Ca₂RhGeSn in #12, neutral Ge vacancy defect, 30-atom cell / r2SCAN / mean outward shift of the defect site's first shell of neighbours 0.336 Å / largest shift of a host atom 0.461 Å